| Formula | Symmetry | System | Functional | Remark | Result | expt. |
|---|---|---|---|---|---|---|
| Mo2SeS3 | - | 2D sheet | PBE | - | ionization potential (IP) 5.8 eV | - |
| Al3NPAs (11-20) surface | P3m1, no. 156 | 7.3 Å thin film | HSEsol | - | computed direct gap Eg,dir 2.053 eV | - |
| beta-lithium gallate | - | - | r2SCAN | - | ΔEf -2.3 eV/atom | - |
| FeNiSi2 (010) surface | Pmn2_1, no. 31 | 5.3 Å thin film | PBEsol | doubtful | surface energy γ 3.0 J/m² | - |
| TiZrSn2S8 | C2/m, no. 12 | - | SCAN | doubtful: it includes the strain energy of another functional's geometry | enthalpy of mixing ΔH_mix from the R-3m end members TiSn3S8 and TiZr3S8 29.78 meV per atom | - |
| 3R-molybdenum disulfide | - | 2D sheet, 4 layers thick | LDA | doubtful | EA 4.5 eV | MoS2 (P63/mmc): electron affinity 4 eV |
| niobium disulfide | P6_3mc, no. 186 | 2D sheet, 2 layers thick | PBEsol | - | DOS near EF (about ±0.2 eV) 0.583 states/eV per atom | - |
| SnPtS2Se2 | Pm, no. 6 | 2D sheet, 1-layer slab | GLLB-SC | - | computed band gap 1.5 eV | - |
| Tl2ZnI2Cl2 | P21 | - | AM05 | - | ΔEf -1.0 eV/atom | - |
| TaSnS2Se2 | Pm, no. 6 | 2D sheet, 1-layer slab | LDA | doubtful | work function 5.5 eV | - |
| zinc germanium nitride | R3m, no. 160 | O_N (next to 1 Ge and 3 Zn), ε_biaxial = -0.8%, strain plane (0001) in the ordered-cell basis, doping level 1/14 | PBE+D3 | - | computed HOMO-LUMO gap 0.000 eV | - |
| PaC2 | I4/mmm | (001) surface, 6.1 Å film | r2SCAN | - | mean distance to the closest neighbouring atom 1.653 Å; film thickness measured between the outermost atomic centers 4.249 Å; shortest interatomic distance 1.360 Å | - |
| Ti2Sb (001) surface | I4/mmm, no. 139 | 7.4 Å thin film | PET-OMat-S (machine-learned potential) | - | surface energy γ 0.8 J/m² | - |
| GaAlN2 (11-20) surface | P3m1, no. 156 | 6.3 Å thin film | PBE+D3 | - | ionization potential (IP) 5.8 eV | - |
| CoB | Pnma | (001) surface, 7.8 Å film | PBE | - | DOS near EF (about ±0.2 eV) 0.787 states/eV per atom | - |
| InAlPSb | P3m1, no. 156 | - | PBE+D3(BJ) | - | DOS near EF (about ±0.2 eV) 0.074 states/eV per atom | - |